Within HISS, O2 as a molecular interstitial in an amorphous InGaZnO4 matrix (remark: a learned potential made the glass; not checked against measurements, and a related check on crystals missed) is found to have a standard deviation over sites beside voids of the transition level (0/-2) of 0.20 eV, a standard deviation over sites beside voids of the transition level (0/-1) of 0.41 eV and a standard deviation over sites beside voids of the transition level (-1/-2) of 0.19 eV.